Computed values

adsorbate-free TiN(100) paired with non-crystalline SiO₂ bearing 4.1 OH per square nanometre, initial uptake of MoO2Br2 after the inhibitor acetylacetone (enol) (100 Pa; a full layer wherever it stays), precursor partial pressure 10 Pa | transition-state theory on rev-vdW-DF2//r2SCAN+rVV10 (no better than guessing on published processes) (remark: this method missed its lab check on sticking probabilities; first steps on ideal surfaces, not a film's selectivity; one patch of a glass that a learned potential made; the limits are for a further step that takes 1 s or no time; the slab has a lower form; this approach missed its lab check on selectivity; uptake on TiN(100) is rough) | lower-bound log₁₀ uptake-rate ratio, TiN(100)/SiO₂, at 250 °C: -12.5 | lower-bound log₁₀ uptake-rate ratio, TiN(100)/SiO₂, at 400 °C: -12.6 | lower-bound log₁₀ uptake-rate ratio, TiN(100)/SiO₂, at 550 °C: -12.6 | log10 of the TiN(100)/SiO₂ uptake rate ratio, upper limit, at 250 °C: -2.8 | log10 of the TiN(100)/SiO₂ uptake rate ratio, upper limit, at 400 °C: -2.4 | log10 of the TiN(100)/SiO₂ uptake rate ratio, upper limit, at 550 °C: -2.1